Computed values

orthorhombic Ta2MgN4 (#63), point defect Cl_i by a hydrogen-like model (on r2SCAN's band mass) (remark: a hydrogen-like estimate) -> EC − ED 0.00 eV, deepest defect level measured from the nearest band edge 0.00 eV